1. initially bare Cu2O(111), after replacing 0.8 O per nm² by 2 Cl each, 1.24 nm² cell: r2SCAN+rVV10 (remark: a rebuilt layer, which a real surface needn't reach; from a provisional projection; its electronic state is in doubt) mean ICOHP per Cl-Cu bond, added Cl with 2 Cu neighbors -2.29 eV, avg. Cl-Cu bond order from ICOBI, added Cl on 2 Cu 0.34